Computed values

RPBE ΔSCF on r2SCAN+rVV10 geometries predicts that a surface Rh atom (bonded to 9 Rh, and to Br of the adsorbate; 0.1 Å above the adsorbate-free surface's top heavy atom) beside intact adsorbed HBr on pristine rhodium (111) substrate (coverage 1.01 per nm²) (remark: at best metastable, as a reacted form is lower) has a Rh 3d5/2 core-electron binding energy (CEBE) from EF on a scale anchored to one measured line of 306.92 eV and a Rh 3d5/2 binding energy shift relative to the substrate peak of -0.30 eV.